ωB97M-V/C-PCM//B3LYP-D4 run on aqueous cleavage of the Sn-O bond of Sn(CH3)2(OH)-OSn(OH)2CH3 (a cluster model of a tin-oxo resist) by H2O2 (keeping its O-O bond), 3 additional explicit water molecules, 1 M etchant, pathway in which the metal first binds the incoming group (remark: this method missed its lab check; no saddle was found, so a constrained structure stands in for it; includes the metal's uptake of water; the metal may hold too few waters; forms with a further bridge, which can be much lower, were left out) finished: Gibbs energy of the second transition state relative to the separated reactants (Sn-O breaks, 25 °C) = 4.4 kJ/mol
LC-ωPBE-D3(BJ)/SMD//B3LYP-D4 run on Si-N bond breaking by H2O (aqueous, Si3N4 cluster model Si(NH2)3-NH2), microsolvated with 1 extra H2O, in neat H2O, associative (via adduct) (remark: this method missed its lab check; in ωB97M-V/SMD it lies below a neighboring minimum, so is no barrier from that side) finished: Gibbs energy of the second transition state relative to the separated reactants (Si-N breaks, 25 °C) = 2.5 kJ/mol
ωB97M-V/C-PCM//B3LYP-D4 run on aqueous H3PO4 etching of the Si–O bond of Si(OH)3-OC(O)CH3 (cluster model of deposited SiO2), 3 extra explicit H2O, [etchant] = 1 M, associative pathway (remark: this method missed its lab check; in ωB97M-V/SMD it lies below a neighboring minimum, so is no barrier from that side) finished: Gibbs energy of the second transition state relative to the separated reactants (Si-O breaks and 2 H transfers, 25 °C) = 17.1 kJ/mol
ωB97M-V/SMD//B3LYP-D4 run on aqueous Si-O bond rupture in the Si(OSiH3)2(NH2)-OSiH3 cluster model of Si oxynitride with H3PO4 as the etching species, 3 extra explicit H2O, [etchant] = 1 M, associative pathway (remark: this method missed its lab check; no saddle was found, so a constrained structure stands in for it) finished: Gibbs energy of the second transition state relative to the separated reactants (Si-O breaks and H transfer, 25 °C) = 31.8 kJ/mol